{"compound": "ordered Zn0.2Mg0.8Se0.2Te0.8", "space_group": "Imm2, orthorhombic", "method": "PBEsol", "enthalpy of formation [eV per atom]": -0.80}
{"compound": "Au3InSn2", "space_group": "P4mm", "method": "LDA", "remark": "doubtful: it includes the strain energy of another functional's geometry", "enthalpy of formation [eV per atom]": -0.09}
{"compound": "CaH6MgSr", "space_group": "P3m1, trigonal", "method": "RPA@r²SCAN", "enthalpy of formation [eV per atom]": -0.49}
{"compound": "AlO6Sc2V", "space_group": "R3, rhombohedral", "method": "r2SCAN", "enthalpy of formation [eV per atom]": -3.38}
{"compound": "Cd3Zn4S3Te4", "space_group": "R3m", "method": "r2SCAN", "enthalpy of formation [eV per atom]": -0.62}
{"compound": "ordered Cd0.4Hg0.2Zn0.4Te", "space_group": "R3m, rhombohedral", "system": "ordered R3m structure with 10% unlike-atom pairs", "method": "PET-OMat-S (machine-learned potential)", "enthalpy of formation [eV per atom]": -0.39}
{"compound": "Ti6CrNi5", "space_group": "Cmmm", "method": "r2SCAN", "enthalpy of formation [eV per atom]": -0.28}
{"compound": "Y4Pb3Si5", "space_group": "C2", "method": "HSE06", "enthalpy of formation [eV per atom]": -0.33}
{"compound": "Mn2CoFe3", "space_group": "Cmmm", "method": "SevenNet-l3i5 (machine-learned potential)", "enthalpy of formation [eV per atom]": -0.04}
{"compound": "NaZrPO5", "space_group": "C2/c", "method": "LDA", "remark": "doubtful: it includes the strain energy of another functional's geometry", "enthalpy of formation [eV per atom]": -3.05}
{"compound": "B2C8N8Zn", "space_group": "P-3m1, trigonal", "method": "LDA", "remark": "doubtful: it includes the strain energy of another functional's geometry", "enthalpy of formation [eV per atom]": 0.31}
{"compound": "Pb2HgZn2Te5", "space_group": "R3m", "method": "PBEsol", "enthalpy of formation [eV per atom]": -0.20}
{"compound": "ScRu2Sb2", "space_group": "I4/mmm", "method": "OFR2", "enthalpy of formation [eV per atom]": -0.19}
{"compound": "Ga5Te6", "space_group": "C2/m, monoclinic", "method": "r²SCAN-L", "enthalpy of formation [eV per atom]": -0.22}
{"compound": "NiPdPt2Si4", "space_group": "Pm, monoclinic", "method": "PBEsol", "enthalpy of formation [eV per atom]": -0.67}
{"compound": "Cu2Se4TiTl2", "space_group": "C2/m, monoclinic", "method": "SevenNet-0 (machine-learned potential)", "enthalpy of formation [eV per atom]": -0.58}
{"compound": "Ge2IrTi2", "space_group": "P4/mbm, tetragonal", "method": "PBEsol", "enthalpy of formation [eV per atom]": -0.69}
{"compound": "CoFeNi3", "space_group": "Imm2, orthorhombic", "method": "r2SCAN", "enthalpy of formation [eV per atom]": -0.06}
{"compound": "B2OTi3", "space_group": "C2/m, monoclinic", "method": "r2SCAN", "enthalpy of formation [eV per atom]": -1.35}
{"compound": "N6TiW5", "space_group": "P3m1, trigonal", "method": "MACE-MPA-0 (machine-learned potential)", "enthalpy of formation [eV per atom]": -0.36}
{"compound": "CoInY", "space_group": "C2/m, monoclinic", "method": "LDA", "remark": "doubtful: it includes the strain energy of another functional's geometry", "enthalpy of formation [eV per atom]": -0.39}
{"compound": "ordered Mg1.5Cd0.5Hf2Pd3", "space_group": "Pm, monoclinic", "method": "r2SCAN", "enthalpy of formation [eV per atom]": -0.51}
{"compound": "C4OZr8", "space_group": "P-4m2, tetragonal", "method": "r2SCAN", "enthalpy of formation [eV per atom]": -1.12}
{"compound": "CuNbRh2Ti", "space_group": "Ama2, orthorhombic", "method": "HSE06", "enthalpy of formation [eV per atom]": -0.46}